| crystal | symmetry | system | method | work function Φ [eV] |
|---|---|---|---|---|
| ZrCuGe | Pnma | (001) surface, 14.6 Å film | r²SCAN | 3.43 |
| MgIn8 | - | (001) film, about 10 Å thick, with Al for the outermost In | GGA-PBEsol | 4.11 |
| (100) PtTa5 surface | No. 65 | 10.0 Å film | rMS-RPBEl | 3.77 |
| Ir3Rh3Pt | R-3 | (0001) surface, 8.8 Å film | BEEF-vdW | 5.57 |